## Na3Li3BeO4 (sodium lithium beryllium oxide) [P63mc]
r2SCAN meta-GGA results
shear modulus: 44.2 GPa
Young's modulus: 112 GPa

## Zr4C3 [C2/m]
DFT (PBEsol) results
bulk modulus: 180 GPa

## GeRuO4 [Cmmm]
r2SCAN meta-GGA results
volume: 10 Å³/atom

## RaTe (radium telluride) [Fm-3m]
HSE06 hybrid DFT results
calculated band gap: 2.6 eV